Calculated properties

Task: estimate the RPBE result for the (100) surface of Be2Al3As3Te2 (space group Imm2) (remark: on (100), N next to Al, H to As).
Answer: dissociation barrier of adsorbed NH₃ (RPBE) 0.85 eV, DFT-RPBE transition state energy for dissociative chemisorption of NH₃ -0.3 eV and RPBE dissociative adsorption energy of NH₃ (adjacent fragments) -0.71 eV